Bi₂Mg₄O₉ (space group P3̄c1, #165), lithium on the magnesium site (Li_Mg), 4d position, fractional coordinates 1/3, 2/3, 0.31 / DD-RSH-CAM / ε(+3/+2) − Ev 0.71 eV / Ec − ε(+3/+2) 3.29 eV / ε(0/−1) − Ev 2.08 eV / Ec − ε(0/−1) 1.92 eV
wadeite (K₂ZrSi₃O₉), vacancy on the oxygen sublattice (V_O), site multiplicity 6, Wyckoff letter h, frac. coords 0.48 0.39 0.25 / DD-RSH-CAM / ε(+2/0) − Ev 4.89 eV / Ec − ε(+2/0) 4.24 eV / ε(0/−1) − Ev 8.73 eV / Ec − ε(0/−1) 0.40 eV / ε(−1/−2) − Ev 8.93 eV / Ec − ε(−1/−2) 0.19 eV
diamond-cubic Ge, substitutional chromium atom (Cr_Ge) / r2SCAN with HSE06 band edges (remark: further charges may be stable) / ε(0/−1) − Ev 0.31 eV / Ec − ε(0/−1) 0.46 eV; vs lab value: Ge (Fd-3m): defect level above the valence band = 0.12 eV (for Cr, 300 K, acceptor)
YCuTe₂ (space group P3m1, #156), fluorine on the tellurium site (F_Te), Wyckoff position 1b at (1/3, 2/3, 0.75) / r2SCAN+rVV10 with HSE06 band edges / ε(+1/0) − Ev 1.10 eV / Ec − ε(+1/0) 0.03 eV
V₂O₅ (space group Cc, #9), carbon on the oxygen site (C_O), site 4a: 0.39 0.24 0.61 / r2SCAN with HSE06 band edges (remark: further charges may be stable) / ε(+4/+3) − Ev 2.19 eV / Ec − ε(+4/+3) 0.78 eV
monoclinic HfO₂, complex formed by silicon on the hafnium site and a fluorine interstitial (Si_Hf–Fᵢ) / PBE0 (remark: the host may rearrange around Si_Hf–F_i(0); Si_Hf–F_i can rearrange into a lower defect) / ε(0/−1) − Ev 1.74 eV
Rb₅LiO₂Te (space group P4/mmm, #123), nickel on the lithium site (Ni_Li) / DFT-HSE06 (remark: further charges may be stable) / ε(+1/0) − Ev 1.35 eV / Ec − ε(+1/0) 0.60 eV
MgNH (space group P6/m, #175), carbon on the nitrogen site (C_N), Wyckoff site 6k, x = 0.08, y = 0.35, z = 0.5 / r2SCAN with HSE06 band edges / ε(+3/+2) − Ev 0.20 eV / Ec − ε(+3/+2) 3.31 eV / ε(+2/0) − Ev 1.51 eV / Ec − ε(+2/0) 2.00 eV / ε(0/−1) − Ev 2.60 eV / Ec − ε(0/−1) 0.91 eV
orthorhombic CaZrO3 (space group Pnma), Ca on Zr's site / DD-RSH-CAM (remark: further charges may be stable) / ε(−1/−2) − Ev 2.08 eV / Ec − ε(−1/−2) 4.94 eV
Mg3BN3 (space group P63/mmc), Al on Mg's site, site 2b at 0 0 0.25 / DFT-HSE06 / ε(+1/0) − Ev 2.46 eV / Ec − ε(+1/0) 0.07 eV
rutile (TiO₂), complex formed by a vacancy on the titanium sublattice and a hydrogen interstitial (V_Ti–Hᵢ) / DFT-HSE06 (remark: sensitive to the host's soft mode; the host may rearrange around v_Ti–H_i(+1)) / ε(+1/−3) − Ev 1.02 eV / Ec − ε(+1/−3) 2.36 eV
Y₂OS₂ (space group P2₁/c, #14), nitrogen on the sulfur site (N_S), 4e site (0.42, 0.22, 0.47) / r2SCAN with HSE06 band edges / ε(+3/+2) − Ev 0.11 eV / Ec − ε(+3/+2) 3.48 eV / ε(+2/+1) − Ev 0.54 eV / Ec − ε(+2/+1) 3.04 eV / ε(+1/−1) − Ev 1.49 eV / Ec − ε(+1/−1) 2.09 eV
Lu2Ge2O7 (space group P-1), O vacancy, site 2i at 0.04 0.9 0.64 / r2SCAN with HSE06 band edges (remark: further charges may be stable) / ε(+2/0) − Ev 3.22 eV / Ec − ε(+2/0) 2.09 eV
ScAsS₃ (space group Pnma, #62), sulfur self-interstitial (Sᵢ) / r2SCAN+rVV10 with HSE06 band edges (remark: further charges may be stable) / ε(+2/0) − Ev 0.77 eV / Ec − ε(+2/0) 0.82 eV
ZnGa₄As₄S (space group R3m, #160), arsenic antisite on the sulfur site (As_S) / DFT-HSE06 / ε(0/−1) − Ev 0.04 eV / Ec − ε(0/−1) 1.39 eV
α-Mg2V2O7 (space group P21/c), interstitial O / r2SCAN with HSE06 band edges / ε(+2/0) − Ev 1.74 eV / Ec − ε(+2/0) 3.05 eV / ε(0/−2) − Ev 3.19 eV / Ec − ε(0/−2) 1.60 eV
BaSO₄ (space group Pnma, #62), sodium on the barium site (Na_Ba) / r2SCAN with HSE06 band edges (remark: further charges may be stable) / ε(0/−1) − Ev 1.69 eV / Ec − ε(0/−1) 6.42 eV
PtF₄ (space group Fdd2, #43), hydrogen interstitial (Hᵢ) / DFT-HSE06 / ε(+1/0) − Ev 1.51 eV / Ec − ε(+1/0) 1.92 eV
CdPdF6 (space group R-3), Y on Cd's site / DD-RSH-CAM (remark: further charges may be stable) / ε(+1/0) − Ev 4.87 eV / Ec − ε(+1/0) 2.40 eV
RbYO2 (space group R-3m), Zr on Y's site / r2SCAN with HSE06 band edges (remark: further charges may be stable) / ε(+1/0) − Ev 4.60 eV / Ec − ε(+1/0) 0.56 eV
Ta₂PdS₆ (space group C2/m, #12), tungsten on the tantalum site (W_Ta) / r2SCAN+rVV10 with HSE06 band edges / ε(+1/0) − Ev 0.26 eV / Ec − ε(+1/0) 0.05 eV
bixbyite In₂O₃ (space group Ia3̄, #206), complex formed by the oxygen self-interstitial and the oxygen self-interstitial (Oᵢ–Oᵢ) / PBE0 / ε(+2/+1) − Ev 1.07 eV / ε(+1/0) − Ev 1.48 eV / ε(0/−2) − Ev 2.79 eV
SrBiS₂F (space group P4/nmm, #129), lanthanum on the strontium site (La_Sr) / DFT-HSE06 (remark: further charges may be stable; By its imaginary polar vibration the perfect crystal would distort at 0 K, and these numbers are for the undistorted form) / ε(+1/0) − Ev 1.22 eV / Ec − ε(+1/0) 0.00 eV
AgBiP₂S₆ (space group P1̄, #2), vacancy on the sulfur sublattice (V_S), 2i position, fractional coordinates 0.18, 0.82, 0.08 / DFT-HSE06 / ε(+2/0) − Ev 0.48 eV / Ec − ε(+2/0) 1.43 eV / ε(0/−2) − Ev 1.60 eV / Ec − ε(0/−2) 0.31 eV